carbon dioxide (CO2) (#167), at 2 GPa | RS-DDH | calculated bandgap: 11.47 eV
Lu2Cu2SrPbS6 (#38), -1.5% uniaxial strain along [100] | DFT-PBEsol | calculated direct band gap: 1.514 eV
In3GaNPAs2 (Cm) | DFT-HSE06 (remark: doubtful: it includes the strain energy of another functional's geometry) | E_form: -0.20 eV per atom
Ti4InN2S (#187), +2.4% biaxial strain in the (11-20) plane | DFT-HSE06 | calculated bandgap: 0.00 eV
γ-germanium monotelluride, at 2 GPa | rev-vdW-DF2 | onset of the high-absorption region (α ≥ 10/μm): 0.524 eV | reflectance at 589 nm: 81.02 % | absorption index k at 589 nm: 6.630 | refractive index at a wavelength of 193 nm: 1.772 | absorption index k at 193 nm: 2.142 [measured: GeTe (distorted rock-salt, R3m) at ambient pressure: refractive index 6 (electronic part, low-frequency (long-wavelength) limit)]
Ta5Sb (#10) | DFT-r2SCAN | unit-cell parameter a: 4.601 Å | unit-cell parameter b: 3.514 Å | lattice parameter c: 7.084 Å | theoretical density: 15.44 g cm⁻³ | average nearest-neighbor distance ⟨dNN⟩: 2.861 Å | conventional unit cell angle β: 105.5 degrees
Pb2H2Cl4 (P21/c) | r²SCAN+rVV10 | cell volume per atom: 25.7 A^3/atom
Al6Ge5 (#167) | DFT-r2SCAN | cell volume per atom: 20.0 A^3/atom